First-principles data

According to r²SCAN+rVV10, a film of face-centered cubic Al(110) on tetragonal SrAu<sub>2</sub>O<sub>4</sub>(110) (remark: this method failed a lab check: work of separation) has a work per unit area to separate the interface into two free surfaces of 5.01 J/m^2.
At the r²SCAN+rVV10 with HSE06 band edges level, hexagonal MoTe<sub>2</sub>(0001) covered by chalcopyrite CuInTe<sub>2</sub>(001) shows a VBM of CuInTe<sub>2</sub> relative to MoTe<sub>2</sub> of -0.401 eV and a CBM of CuInTe<sub>2</sub> relative to MoTe<sub>2</sub> of -0.778 eV.